Computed values

Fe3GaAl2 (Pmmm), (110) surface; r2SCAN; DFT-r2SCAN adsorption energy of atomic fluorine -1.264 eV
Zr5Sn3 (P63/mcm), (0001) surface; LDA; work function 3.61 eV
tetragonal spinel Cu2GeO4, V_O⁰ center; r2SCAN; ΔM_tot per vacancy 0.00 μB
ordered ZnSe0.5S0.5 (P-4m2); r²SCAN+rVV10; density 4.81 g cm⁻³; energy relative to competing phases 10 meV atom⁻¹; cohesion energy 3.16 eV atom⁻¹
Co2 Mo1 Ta3(110) surface (Fmm2), spin-unpolarized; r2SCAN; surface energy 3.08 J/m2
Si1 Ti5 (R32), H_i center; r2SCAN; binding energy for single-H insertion 0.45 eV; ΔV_rel(H_i) 3.5 Å³; change in total magnetic moment of the cell on adding one H atom 0.36 μB
CaCd2Te3 (Cc); r²SCAN+rVV10; bulk modulus B_0 36 GPa
defect chalcopyrite CdGa2S4(100) surface (I-4); r²SCAN+rVV10; IP 6.58 eV
Ag2 Cu1 Sb1 Se4 (I-42m); r²SCAN+rVV10; heat of formation -0.13 eV atom⁻¹
Hf1 W31 (Fm-3m); r2SCAN; magnetic moment 0.00 μB/atom
Ag2 Ge1 Hg1 S2 Te2 (C2), Ni_i center; r²SCAN+rVV10, against HSE06's band edges; donor level below the CBM 0.22 eV; distance of the deepest charge transition level from the closer band edge 0.34 eV
Mo2 O3 (R-3c), V_Mo⁰ center, molybdenum chemical potential at its upper limit; r²SCAN+U; formation enthalpy 2.86 eV